amorphous Ta₃N₅ with one added Ir atom, q = +1, mean over supercells by r2SCAN (remark: not checked against measurements; a learned potential made the glass; a lower path may be missing; an electronic state is unsure) → energy barrier to migrate 10 Å from the most stable site 2.57 eV
single F atom inserted into amorphous W₂N, average over simulation cells, lowest-energy site half occupied, in equilibrium with F₂ treated as an ideal gas by PBEsol on rescaled r2SCAN geometries (remark: not checked against measurements; a cell of the glass isn't fully settled; a most stable site has a host atom moved to another place, and a lower one may have been missed; the glass itself settled at a site, which makes this unsure; a learned potential made the glass) → decimal logarithm of the gas-phase pressure in bar at 25 °C -87.7, decimal logarithm of the gas-phase pressure in bar at 100 °C -68.4, decimal logarithm of the gas-phase pressure in bar at 400 °C -34.3
α-quartz silica, F_O-Mg_Si complex, total magnetic moment 0 μB for q = +1 and 1 μB for q = 0 by DD-r2SCAN (remark: it has rearranged away from the named sites) → donor level (+/0) above E_v 2.46 eV, donor level (+/0) below E_c 8.12 eV
MoO₂Cl₂ adsorbed on the CH₃-precovered Si-terminated Mo₃Si(110) surface (7.4 CH₃/nm²), 1.35 nm² surface supercell by rev-vdW-DF2 (remark: the surface itself rearranges; the layer rearranges into a higher form than its reference, and a lower one may exist; the layer has a lower arrangement that the search missed) → adsorbate net charge from Bader charge analysis -2.75 e, adsorbate-induced work function change 0.44 eV, top harmonic vibrational frequency of the adsorbed species 614 cm⁻¹